Relaxed structures from a DFT study of the etch step (*O)2SiF2 + HF(g) + NH3(g) → (*O)SiF3 + *OH + NH3(g) (HF breaking the Si-O back bond, with NH3 as the proton's relay; once the site has reacted with 1 HF) on α-quartz SiO2(10-10) with 7.6 vicinal silanols per nm²

They can include metastable forms, forms that only their symmetry keeps from distorting, and reference structures, such as a clean host or a free molecule. Many lattices were held, and may come from another functional. Learned potentials proposed many of the starting structures, and made any amorphous part.

A slab (3 F, 24 H, 1 N, 69 O and 30 Si atoms), relaxed in r2SCAN+rVV10 with the first 50 atoms held:
127
Lattice="11.1211 0 0 0.9374 11.7659 0 0 0 27.5" pbc="T T F"
O 2.27 1.44 6
O 9.13 3.794 6
O 4.869 6.147 6
O 11.729 8.5 6
O 7.468 10.853 6
H 9.507 0.821 6.15
H 1.326 1.627 6.058
H 5.245 3.174 6.15
H 8.186 3.98 6.058
H 0.985 5.527 6.15
H 3.925 6.333 6.058
H 7.845 7.88 6.15
H 10.785 8.686 6.058
H 3.584 10.234 6.15
H 6.524 11.04 6.058
O 10.154 1.363 6.607
O 5.893 3.716 6.607
O 1.633 6.069 6.607
O 8.493 8.422 6.607
O 4.232 10.776 6.607
Si 2.844 0.477 7.166
Si 9.704 2.83 7.166
Si 5.443 5.183 7.166
Si 1.182 7.536 7.166
Si 8.042 9.889 7.166
O 4.239 1.069 7.729
O 11.099 3.422 7.729
O 6.838 5.776 7.729
O 2.577 8.129 7.729
O 9.437 10.482 7.729
O 1.736 0.404 8.335
O 8.596 2.757 8.335
O 4.335 5.111 8.335
O 11.195 7.464 8.335
O 6.935 9.817 8.335
O 6.589 1.14 8.897
O 2.328 3.493 8.897
O 9.188 5.846 8.897
O 4.928 8.199 8.897
O 11.788 10.553 8.897
Si 5.005 1.33 9.123
Si 0.744 3.684 9.123
Si 7.604 6.037 9.123
Si 3.343 8.39 9.123
Si 10.203 10.743 9.123
Si 8.002 1.723 9.425
Si 3.741 4.076 9.425
Si 10.601 6.429 9.425
Si 6.34 8.782 9.425
Si 2.079 11.135 9.425
O 9.012 0.485 9.646
O 4.745 2.836 9.654
O 0.482 5.186 9.656
O 7.344 7.542 9.653
O 3.082 9.896 9.664
O 4.449 0.265 10.19
O 11.315 2.616 10.21
O 7.058 4.985 10.219
O 2.79 7.346 10.225
O 9.654 9.693 10.215
O 0.986 0.141 10.841
O 7.806 2.502 10.821
O 3.558 4.868 10.817
O 10.399 7.214 10.815
O 6.094 9.559 10.817
Si 0.649 1.636 11.41
Si 7.551 3.992 11.389
Si 3.213 6.334 11.407
Si 10.037 8.676 11.404
Si 5.754 11.031 11.409
H 3.612 11.044 11.943
O 8.928 4.557 12.025
O 2.018 2.208 12.051
O 4.533 6.913 12.151
O 11.342 9.218 12.195
O 7.056 11.555 12.183
O 1.966 6.197 12.419
O 8.751 8.552 12.369
O 4.463 11.004 12.4
O 10.588 1.53 12.489
O 6.392 3.929 12.505
O 9.503 11.7 13.072
O 4.381 2.364 13.171
Si 2.798 2.544 13.426
O 11.181 4.635 13.392
O 6.863 7.02 13.406
Si 7.011 0.127 13.486
Si 9.597 4.9 13.458
Si 9.943 0.587 13.649
Si 5.82 2.926 13.639
Si 5.277 7.194 13.553
O 2.433 9.191 13.631
Si 0.846 9.54 13.648
Si 1.513 5.285 13.682
Si 8.331 7.668 13.66
O 9.368 6.446 13.832
O 6.803 1.684 13.889
O 2.562 4.075 13.879
O 11.886 11.119 13.955
O 4.98 8.7 14.074
H 2.386 0.683 14.635
O 8.971 3.954 14.634
O 2.277 1.643 14.668
O 4.745 6.143 14.697
Si 3.642 9.332 14.677
O 7.558 10.936 14.72
O 11.334 8.611 14.82
H 8.06 4.099 14.927
O 9.74 1.385 15.02
H 9.452 2.316 14.974
O 5.805 3.747 15.047
H 5.407 4.65 14.989
O 1.637 6.159 15.038
H 3.839 6.241 15.036
O 8.496 8.544 15.002
H 10.382 8.659 15.048
H 8.11 9.468 14.979
H 1.134 6.994 15.106
F 3.87 10.818 15.155
H 7.064 11.296 15.548
F 3.257 8.545 15.992
H 3.384 1.98 16.37
H 4.832 2.764 16.496
F 6.401 11.712 16.721
H 4.868 0.948 16.816
N 4.254 2.025 16.906
H 4.043 2.257 17.87

A slab (3 F, 24 H, 1 N, 69 O and 30 Si atoms), relaxed in r2SCAN+rVV10 with the first 50 atoms held:
127
Lattice="11.1211 0 0 0.9374 11.7659 0 0 0 27.5" pbc="T T F"
O 2.27 1.44 6
O 9.13 3.794 6
O 4.869 6.147 6
O 11.729 8.5 6
O 7.468 10.853 6
H 9.507 0.821 6.15
H 1.326 1.627 6.058
H 5.245 3.174 6.15
H 8.186 3.98 6.058
H 0.985 5.527 6.15
H 3.925 6.333 6.058
H 7.845 7.88 6.15
H 10.785 8.686 6.058
H 3.584 10.234 6.15
H 6.524 11.04 6.058
O 10.154 1.363 6.607
O 5.893 3.716 6.607
O 1.633 6.069 6.607
O 8.493 8.422 6.607
O 4.232 10.776 6.607
Si 2.844 0.477 7.166
Si 9.704 2.83 7.166
Si 5.443 5.183 7.166
Si 1.182 7.536 7.166
Si 8.042 9.889 7.166
O 4.239 1.069 7.729
O 11.099 3.422 7.729
O 6.838 5.776 7.729
O 2.577 8.129 7.729
O 9.437 10.482 7.729
O 1.736 0.404 8.335
O 8.596 2.757 8.335
O 4.335 5.111 8.335
O 11.195 7.464 8.335
O 6.935 9.817 8.335
O 6.589 1.14 8.897
O 2.328 3.493 8.897
O 9.188 5.846 8.897
O 4.928 8.199 8.897
O 11.788 10.553 8.897
Si 5.005 1.33 9.123
Si 0.744 3.684 9.123
Si 7.604 6.037 9.123
Si 3.343 8.39 9.123
Si 10.203 10.743 9.123
Si 8.002 1.723 9.425
Si 3.741 4.076 9.425
Si 10.601 6.429 9.425
Si 6.34 8.782 9.425
Si 2.079 11.135 9.425
O 9.011 0.484 9.646
O 4.744 2.835 9.655
O 0.481 5.187 9.655
O 7.346 7.543 9.653
O 3.083 9.897 9.659
O 4.452 0.265 10.193
O 0.211 2.618 10.22
O 7.051 4.987 10.215
O 2.775 7.349 10.217
O 9.652 9.694 10.219
O 1.006 0.147 10.843
O 7.806 2.502 10.818
O 3.545 4.874 10.812
O 10.383 7.21 10.816
O 6.103 9.553 10.82
Si 0.685 1.646 11.421
Si 7.492 3.98 11.395
Si 3.157 6.327 11.402
Si 10.037 8.674 11.404
Si 5.747 11.022 11.407
H 3.607 11.161 11.926
O 2.057 2.209 12.063
O 8.836 4.546 12.098
O 4.445 6.912 12.198
O 11.348 9.21 12.186
O 7.045 11.537 12.198
O 6.264 3.883 12.43
O 1.87 6.194 12.363
O 8.766 8.553 12.396
O 4.443 10.971 12.375
O 10.618 1.542 12.496
O 9.525 11.709 13.03
O 4.345 2.334 13.361
O 11.122 4.638 13.426
O 6.822 7.018 13.365
Si 7.041 0.159 13.453
Si 2.751 2.56 13.496
Si 9.534 4.877 13.518
Si 9.959 0.596 13.64
Si 5.24 7.2 13.561
Si 8.289 7.65 13.65
Si 0.84 9.541 13.639
Si 5.808 2.935 13.669
Si 1.459 5.303 13.658
O 2.421 9.163 13.65
O 6.834 1.709 13.839
O 2.542 4.128 13.833
O 9.312 6.433 13.884
O 11.887 11.114 13.947
O 4.994 8.729 14.07
Si 3.655 9.397 14.641
O 2.073 1.727 14.688
O 8.933 3.942 14.707
O 7.655 10.972 14.721
O 4.753 6.193 14.76
O 11.307 8.62 14.811
H 2.335 0.817 14.865
H 7.988 4 14.943
H 8.098 9.502 14.904
O 9.719 1.363 15.02
H 9.451 2.301 15
O 5.986 3.797 15.033
O 1.62 6.207 14.993
H 3.811 6.181 15.003
O 8.372 8.537 15.006
H 10.362 8.677 15.04
H 5.521 4.659 15.053
H 1.098 7.03 15.066
F 3.87 10.897 15.057
H 7.041 11.199 15.482
F 3.335 8.674 16.021
H 6.962 8.35 16.594
F 6.185 11.139 16.738
H 5.37 8.275 17.038
H 6.187 10.099 16.986
N 6.256 8.739 17.22
H 6.529 8.533 18.175

A slab (3 F, 21 H, 69 O and 30 Si atoms), relaxed in r2SCAN+rVV10 with the first 50 atoms held:
123
Lattice="11.1211 0 0 0.9374 11.7659 0 0 0 27.5" pbc="T T F"
O 2.27 1.44 6
O 9.13 3.794 6
O 4.869 6.147 6
O 11.729 8.5 6
O 7.468 10.853 6
H 9.507 0.821 6.15
H 1.326 1.627 6.058
H 5.245 3.174 6.15
H 8.186 3.98 6.058
H 0.985 5.527 6.15
H 3.925 6.333 6.058
H 7.845 7.88 6.15
H 10.785 8.686 6.058
H 3.584 10.234 6.15
H 6.524 11.04 6.058
O 10.154 1.363 6.607
O 5.893 3.716 6.607
O 1.633 6.069 6.607
O 8.493 8.422 6.607
O 4.232 10.776 6.607
Si 2.844 0.477 7.166
Si 9.704 2.83 7.166
Si 5.443 5.183 7.166
Si 1.182 7.536 7.166
Si 8.042 9.889 7.166
O 4.239 1.069 7.729
O 11.099 3.422 7.729
O 6.838 5.776 7.729
O 2.577 8.129 7.729
O 9.437 10.482 7.729
O 1.736 0.404 8.335
O 8.596 2.757 8.335
O 4.335 5.111 8.335
O 11.195 7.464 8.335
O 6.935 9.817 8.335
O 6.589 1.14 8.897
O 2.328 3.493 8.897
O 9.188 5.846 8.897
O 4.928 8.199 8.897
O 11.788 10.553 8.897
Si 5.005 1.33 9.123
Si 0.744 3.684 9.123
Si 7.604 6.037 9.123
Si 3.343 8.39 9.123
Si 10.203 10.743 9.123
Si 8.002 1.723 9.425
Si 3.741 4.076 9.425
Si 10.601 6.429 9.425
Si 6.34 8.782 9.425
Si 2.079 11.135 9.425
O 9.014 0.486 9.649
O 4.739 2.832 9.655
O 0.482 5.186 9.653
O 7.344 7.543 9.651
O 3.086 9.9 9.652
O 4.476 0.278 10.222
O 11.327 2.62 10.221
O 7.063 4.984 10.217
O 2.78 7.355 10.225
O 9.617 9.689 10.195
O 1.001 0.146 10.842
O 7.797 2.497 10.82
O 3.584 4.891 10.81
O 10.383 7.212 10.811
O 6.093 9.545 10.824
Si 0.665 1.644 11.419
Si 7.511 3.982 11.397
Si 3.189 6.344 11.415
Si 10.002 8.674 11.389
Si 5.727 11.001 11.416
H 3.634 11.432 11.869
O 2.054 2.172 12.057
O 8.869 4.524 12.089
O 4.464 6.978 12.203
O 11.292 9.257 12.153
O 4.353 10.944 12.304
O 6.999 11.462 12.283
O 6.282 3.904 12.435
O 1.911 6.154 12.374
O 8.717 8.521 12.355
O 10.596 1.532 12.491
H 3.149 9.673 12.959
O 9.517 11.671 13.049
O 4.368 2.296 13.296
O 11.159 4.622 13.429
O 6.836 6.947 13.371
O 2.51 9.103 13.425
Si 7.041 0.169 13.462
Si 2.774 2.51 13.482
Si 9.572 4.871 13.507
Si 0.957 9.522 13.542
Si 9.975 0.548 13.629
Si 5.807 2.941 13.649
Si 5.258 7.199 13.586
Si 8.292 7.623 13.637
Si 1.504 5.269 13.673
O 6.863 1.729 13.808
O 2.555 4.062 13.851
O 9.349 6.429 13.852
O 11.939 11.093 13.896
O 5.139 8.732 14.146
O 2.138 1.629 14.665
O 8.972 3.927 14.695
O 4.707 6.188 14.744
O 11.504 8.568 14.736
H 2.365 0.701 14.779
O 7.557 11.06 14.792
O 9.71 1.308 15.014
H 9.482 2.258 14.989
O 5.92 3.767 15.035
H 8.04 4.02 14.956
O 1.697 6.163 15.007
H 3.763 6.234 14.995
H 1.251 7.035 15.042
O 8.421 8.511 14.98
H 10.567 8.606 14.984
H 8.042 9.415 14.976
H 5.456 4.63 15.068
F 4.135 10.856 15.285
Si 4.629 9.379 15.515
H 7.683 11.501 15.64
F 3.469 8.565 16.184
F 5.797 9.467 16.559

A slab (3 F, 21 H, 69 O and 30 Si atoms), relaxed in r2SCAN+rVV10 with the first 50 atoms held:
123
Lattice="11.1211 0 0 0.9374 11.7659 0 0 0 27.5" pbc="T T F"
O 2.27 1.44 6
O 9.13 3.794 6
O 4.869 6.147 6
O 11.729 8.5 6
O 7.468 10.853 6
H 9.507 0.821 6.15
H 1.326 1.627 6.058
H 5.245 3.174 6.15
H 8.186 3.98 6.058
H 0.985 5.527 6.15
H 3.925 6.333 6.058
H 7.845 7.88 6.15
H 10.785 8.686 6.058
H 3.584 10.234 6.15
H 6.524 11.04 6.058
O 10.154 1.363 6.607
O 5.893 3.716 6.607
O 1.633 6.069 6.607
O 8.493 8.422 6.607
O 4.232 10.776 6.607
Si 2.844 0.477 7.166
Si 9.704 2.83 7.166
Si 5.443 5.183 7.166
Si 1.182 7.536 7.166
Si 8.042 9.889 7.166
O 4.239 1.069 7.729
O 11.099 3.422 7.729
O 6.838 5.776 7.729
O 2.577 8.129 7.729
O 9.437 10.482 7.729
O 1.736 0.404 8.335
O 8.596 2.757 8.335
O 4.335 5.111 8.335
O 11.195 7.464 8.335
O 6.935 9.817 8.335
O 6.589 1.14 8.897
O 2.328 3.493 8.897
O 9.188 5.846 8.897
O 4.928 8.199 8.897
O 11.788 10.553 8.897
Si 5.005 1.33 9.123
Si 0.744 3.684 9.123
Si 7.604 6.037 9.123
Si 3.343 8.39 9.123
Si 10.203 10.743 9.123
Si 8.002 1.723 9.425
Si 3.741 4.076 9.425
Si 10.601 6.429 9.425
Si 6.34 8.782 9.425
Si 2.079 11.135 9.425
O 9.009 0.483 9.651
O 4.745 2.837 9.651
O 0.489 5.192 9.652
O 7.343 7.542 9.654
O 3.077 9.89 9.664
O 4.459 0.271 10.206
O 11.32 2.633 10.224
O 7.061 4.988 10.218
O 2.8 7.344 10.231
O 9.611 9.686 10.191
O 0.944 0.149 10.82
O 7.808 2.504 10.821
O 3.593 4.875 10.825
O 10.388 7.215 10.813
O 6.077 9.549 10.82
Si 0.704 1.644 11.403
Si 7.533 3.991 11.392
Si 3.218 6.326 11.407
Si 9.975 8.671 11.383
Si 5.8 11.035 11.411
O 2.101 2.22 11.981
O 8.9 4.545 12.063
O 7.189 11.556 12.061
O 4.458 6.989 12.235
O 11.238 9.253 12.194
O 8.678 8.509 12.332
O 1.956 6.218 12.413
O 10.682 1.57 12.538
O 6.328 3.934 12.458
O 4.639 11.049 12.527
H 3.943 10.377 12.565
H 2.605 8.273 13.043
O 9.607 11.693 13.062
O 4.412 2.322 13.264
Si 7.107 0.185 13.357
Si 2.811 2.509 13.414
O 11.183 4.646 13.402
O 6.847 6.924 13.396
O 2.475 9.171 13.373
Si 9.594 4.883 13.484
Si 5.851 2.937 13.644
Si 5.275 7.155 13.62
Si 8.299 7.621 13.632
Si 0.897 9.541 13.574
Si 10.05 0.584 13.659
Si 1.528 5.266 13.674
O 6.907 1.724 13.781
O 2.579 4.061 13.82
O 9.372 6.441 13.841
O 11.988 11.104 13.938
O 5.096 8.668 14.198
H 2.368 0.671 14.632
O 2.174 1.613 14.587
O 7.525 11.024 14.622
O 9.003 3.938 14.673
O 4.731 6.11 14.749
O 11.457 8.591 14.779
H 8.068 4.012 14.933
H 8.059 9.435 14.918
O 9.78 1.334 15.048
H 9.542 2.28 15.016
O 1.711 6.153 15.018
H 3.801 6.164 15.036
O 8.433 8.527 14.963
H 10.515 8.617 15.021
O 5.977 3.725 15.053
H 5.505 4.58 15.104
H 1.22 6.997 15.092
F 4.018 10.796 15.316
Si 4.594 9.355 15.547
H 7.47 11.481 15.469
F 3.482 8.496 16.245
F 5.786 9.518 16.557

A slab (3 F, 21 H, 69 O and 30 Si atoms), relaxed in r2SCAN+rVV10 with the first 50 atoms held:
123
Lattice="11.1211 0 0 0.9374 11.7659 0 0 0 27.5" pbc="T T F"
O 2.27 1.44 6
O 9.13 3.794 6
O 4.869 6.147 6
O 11.729 8.5 6
O 7.468 10.853 6
H 9.507 0.821 6.15
H 1.326 1.627 6.058
H 5.245 3.174 6.15
H 8.186 3.98 6.058
H 0.985 5.527 6.15
H 3.925 6.333 6.058
H 7.845 7.88 6.15
H 10.785 8.686 6.058
H 3.584 10.234 6.15
H 6.524 11.04 6.058
O 10.154 1.363 6.607
O 5.893 3.716 6.607
O 1.633 6.069 6.607
O 8.493 8.422 6.607
O 4.232 10.776 6.607
Si 2.844 0.477 7.166
Si 9.704 2.83 7.166
Si 5.443 5.183 7.166
Si 1.182 7.536 7.166
Si 8.042 9.889 7.166
O 4.239 1.069 7.729
O 11.099 3.422 7.729
O 6.838 5.776 7.729
O 2.577 8.129 7.729
O 9.437 10.482 7.729
O 1.736 0.404 8.335
O 8.596 2.757 8.335
O 4.335 5.111 8.335
O 11.195 7.464 8.335
O 6.935 9.817 8.335
O 6.589 1.14 8.897
O 2.328 3.493 8.897
O 9.188 5.846 8.897
O 4.928 8.199 8.897
O 11.788 10.553 8.897
Si 5.005 1.33 9.123
Si 0.744 3.684 9.123
Si 7.604 6.037 9.123
Si 3.343 8.39 9.123
Si 10.203 10.743 9.123
Si 8.002 1.723 9.425
Si 3.741 4.076 9.425
Si 10.601 6.429 9.425
Si 6.34 8.782 9.425
Si 2.079 11.135 9.425
O 0.49 5.192 9.648
O 9.009 0.484 9.65
O 4.743 2.835 9.655
O 7.342 7.542 9.654
O 3.079 9.891 9.662
O 4.418 0.263 10.186
O 0.21 2.635 10.233
O 7.063 4.992 10.221
O 2.802 7.35 10.24
O 9.612 9.685 10.19
O 0.945 0.143 10.823
O 7.818 2.515 10.815
O 3.61 4.884 10.824
O 10.397 7.215 10.814
O 6.094 9.558 10.818
Si 0.687 1.632 11.413
Si 7.532 3.995 11.397
Si 3.189 6.319 11.417
Si 10.005 8.678 11.383
Si 5.897 11.069 11.366
O 7.321 11.666 11.85
O 2.087 2.175 12.018
O 8.888 4.552 12.084
O 11.297 9.278 12.14
O 4.384 7.014 12.298
O 1.9 6.163 12.375
O 8.727 8.521 12.357
O 10.637 1.544 12.518
O 6.316 3.934 12.452
H 4.118 10.497 12.684
O 4.906 11.066 12.651
H 2.83 8.472 12.874
O 9.619 11.623 13.186
Si 7.11 0.168 13.272
O 4.418 2.312 13.275
O 2.578 9.316 13.264
Si 2.817 2.486 13.437
O 6.824 6.986 13.375
O 11.154 4.641 13.455
Si 9.564 4.881 13.52
Si 0.983 9.572 13.504
Si 5.871 2.913 13.634
Si 10.065 0.58 13.696
O 6.934 1.706 13.711
Si 1.513 5.245 13.671
Si 5.253 7.134 13.663
Si 8.294 7.645 13.65
O 2.564 4.039 13.815
O 9.331 6.437 13.879
O 0.91 11.115 13.939
H 6.377 10.885 14.218
O 5.035 8.609 14.329
O 7.334 10.946 14.375
O 2.202 1.598 14.628
H 2.423 0.667 14.726
O 8.97 3.923 14.693
O 11.59 8.572 14.69
O 4.753 6.035 14.759
H 8.031 3.969 14.949
H 8.027 9.451 14.922
H 9.571 2.291 15.043
H 3.808 6.034 15.008
O 1.763 6.138 15
O 8.411 8.55 14.981
H 10.669 8.625 14.991
O 9.862 1.36 15.073
O 6.029 3.68 15.052
H 5.555 4.533 15.122
H 1.32 7.009 15.059
F 4.15 10.743 15.476
Si 4.459 9.214 15.691
F 3.155 8.492 16.169
F 5.522 9.12 16.834

A slab (3 F, 21 H, 69 O and 30 Si atoms), relaxed in r2SCAN+rVV10 with the first 50 atoms held:
123
Lattice="11.1211 0 0 0.9374 11.7659 0 0 0 27.5" pbc="T T F"
O 2.27 1.44 6
O 9.13 3.794 6
O 4.869 6.147 6
O 11.729 8.5 6
O 7.468 10.853 6
H 9.507 0.821 6.15
H 1.326 1.627 6.058
H 5.245 3.174 6.15
H 8.186 3.98 6.058
H 0.985 5.527 6.15
H 3.925 6.333 6.058
H 7.845 7.88 6.15
H 10.785 8.686 6.058
H 3.584 10.234 6.15
H 6.524 11.04 6.058
O 10.154 1.363 6.607
O 5.893 3.716 6.607
O 1.633 6.069 6.607
O 8.493 8.422 6.607
O 4.232 10.776 6.607
Si 2.844 0.477 7.166
Si 9.704 2.83 7.166
Si 5.443 5.183 7.166
Si 1.182 7.536 7.166
Si 8.042 9.889 7.166
O 4.239 1.069 7.729
O 11.099 3.422 7.729
O 6.838 5.776 7.729
O 2.577 8.129 7.729
O 9.437 10.482 7.729
O 1.736 0.404 8.335
O 8.596 2.757 8.335
O 4.335 5.111 8.335
O 11.195 7.464 8.335
O 6.935 9.817 8.335
O 6.589 1.14 8.897
O 2.328 3.493 8.897
O 9.188 5.846 8.897
O 4.928 8.199 8.897
O 11.788 10.553 8.897
Si 5.005 1.33 9.123
Si 0.744 3.684 9.123
Si 7.604 6.037 9.123
Si 3.343 8.39 9.123
Si 10.203 10.743 9.123
Si 8.002 1.723 9.425
Si 3.741 4.076 9.425
Si 10.601 6.429 9.425
Si 6.34 8.782 9.425
Si 2.079 11.135 9.425
O 9.008 0.483 9.654
O 4.743 2.834 9.653
O 0.485 5.189 9.652
O 7.342 7.542 9.655
O 3.083 9.896 9.655
O 4.47 0.28 10.225
O 11.303 2.628 10.209
O 7.07 4.987 10.225
O 2.791 7.348 10.227
O 9.61 9.688 10.195
O 0.951 0.15 10.82
O 7.806 2.498 10.823
O 3.59 4.884 10.815
O 10.39 7.213 10.814
O 6.089 9.557 10.82
Si 0.673 1.64 11.386
Si 7.533 3.984 11.399
Si 3.209 6.341 11.413
Si 10.006 8.676 11.385
Si 5.81 11.031 11.415
O 2.046 2.238 12.004
O 8.899 4.525 12.081
O 11.288 9.278 12.148
O 7.17 11.549 12.124
O 4.497 6.955 12.194
O 1.937 6.151 12.385
O 8.727 8.512 12.361
O 10.623 1.543 12.488
O 6.324 3.906 12.461
O 4.563 10.913 12.453
H 3.188 9.718 12.849
O 4.391 2.283 13.235
H 4.523 11.477 13.237
O 9.577 11.688 13.186
O 2.572 9.113 13.305
Si 7.07 0.177 13.435
Si 2.798 2.513 13.412
O 11.19 4.605 13.437
O 6.87 6.889 13.361
Si 9.603 4.861 13.499
Si 1.028 9.528 13.492
Si 10.068 0.556 13.649
Si 5.819 2.931 13.65
Si 5.291 7.141 13.581
Si 8.311 7.598 13.634
Si 1.534 5.26 13.676
O 6.871 1.718 13.845
O 2.577 4.043 13.866
O 9.387 6.418 13.856
O 0.904 11.094 13.884
O 5.183 8.648 14.19
O 2.344 1.443 14.532
O 9.009 3.901 14.681
O 4.723 6.113 14.719
O 11.613 8.566 14.702
O 7.447 11.012 14.676
H 1.447 1.401 14.879
O 10.012 1.366 15.041
H 9.651 2.276 15.012
H 8.08 3.989 14.95
O 1.731 6.145 15.016
H 3.784 6.182 14.98
H 1.318 7.035 15.033
O 8.416 8.486 14.98
H 10.679 8.597 14.959
H 8.021 9.38 14.955
O 5.884 3.729 15.052
H 5.432 4.6 15.072
F 4.239 10.781 15.324
H 7.379 11.45 15.531
Si 4.67 9.292 15.555
F 3.469 8.502 16.183
F 5.823 9.327 16.624

A slab (3 F, 21 H, 69 O and 30 Si atoms), relaxed in r2SCAN+rVV10 with the first 50 atoms held:
123
Lattice="11.1211 0 0 0.9374 11.7659 0 0 0 27.5" pbc="T T F"
O 2.27 1.44 6
O 9.13 3.794 6
O 4.869 6.147 6
O 11.729 8.5 6
O 7.468 10.853 6
H 9.507 0.821 6.15
H 1.326 1.627 6.058
H 5.245 3.174 6.15
H 8.186 3.98 6.058
H 0.985 5.527 6.15
H 3.925 6.333 6.058
H 7.845 7.88 6.15
H 10.785 8.686 6.058
H 3.584 10.234 6.15
H 6.524 11.04 6.058
O 10.154 1.363 6.607
O 5.893 3.716 6.607
O 1.633 6.069 6.607
O 8.493 8.422 6.607
O 4.232 10.776 6.607
Si 2.844 0.477 7.166
Si 9.704 2.83 7.166
Si 5.443 5.183 7.166
Si 1.182 7.536 7.166
Si 8.042 9.889 7.166
O 4.239 1.069 7.729
O 11.099 3.422 7.729
O 6.838 5.776 7.729
O 2.577 8.129 7.729
O 9.437 10.482 7.729
O 1.736 0.404 8.335
O 8.596 2.757 8.335
O 4.335 5.111 8.335
O 11.195 7.464 8.335
O 6.935 9.817 8.335
O 6.589 1.14 8.897
O 2.328 3.493 8.897
O 9.188 5.846 8.897
O 4.928 8.199 8.897
O 11.788 10.553 8.897
Si 5.005 1.33 9.123
Si 0.744 3.684 9.123
Si 7.604 6.037 9.123
Si 3.343 8.39 9.123
Si 10.203 10.743 9.123
Si 8.002 1.723 9.425
Si 3.741 4.076 9.425
Si 10.601 6.429 9.425
Si 6.34 8.782 9.425
Si 2.079 11.135 9.425
O 3.086 9.899 9.648
O 9.012 0.486 9.651
O 4.74 2.833 9.657
O 0.481 5.187 9.651
O 7.344 7.543 9.651
O 4.468 0.282 10.221
O 0.232 2.639 10.245
O 7.051 4.987 10.221
O 2.782 7.35 10.217
O 9.604 9.69 10.192
O 0.965 0.144 10.828
O 7.796 2.499 10.819
O 3.562 4.885 10.813
O 10.381 7.213 10.812
O 6.108 9.546 10.828
Si 0.654 1.622 11.421
Si 7.471 3.972 11.402
Si 3.176 6.344 11.411
Si 9.992 8.675 11.385
Si 5.792 11.018 11.404
O 8.81 4.524 12.123
O 11.272 9.281 12.146
O 2.027 2.087 12.154
O 4.456 6.953 12.207
O 7.13 11.533 12.154
O 1.875 6.19 12.35
H 3.92 11.711 12.325
O 10.54 1.523 12.445
O 6.222 3.848 12.416
O 8.713 8.51 12.358
O 4.486 10.929 12.377
H 3.17 9.686 12.909
O 9.529 11.687 13.246
O 2.528 9.093 13.342
O 4.318 2.286 13.423
O 11.139 4.615 13.408
O 6.833 6.926 13.364
Si 7.016 0.174 13.473
Si 9.551 4.865 13.519
Si 0.99 9.537 13.504
Si 2.726 2.541 13.56
Si 1.469 5.307 13.646
Si 5.255 7.181 13.587
Si 8.282 7.615 13.64
Si 10.033 0.562 13.653
Si 5.777 2.939 13.684
O 2.546 4.121 13.8
O 6.825 1.721 13.865
O 9.343 6.423 13.871
O 0.888 11.112 13.86
O 5.135 8.703 14.152
O 8.985 3.908 14.715
O 4.71 6.161 14.743
O 11.535 8.604 14.716
O 7.405 11.006 14.709
O 2.173 1.659 14.785
O 10.046 1.404 15.029
H 1.239 1.638 15.029
H 9.648 2.299 15.012
O 5.956 3.802 15.04
H 8.049 3.978 14.974
O 1.64 6.182 14.992
H 3.773 6.218 15.008
H 1.218 7.067 15.026
O 8.402 8.507 14.98
H 10.598 8.648 14.961
H 7.99 9.396 14.979
H 5.488 4.665 15.073
F 4.075 10.827 15.256
Si 4.594 9.375 15.498
H 7.196 11.444 15.539
F 3.458 8.521 16.166
F 5.763 9.486 16.548
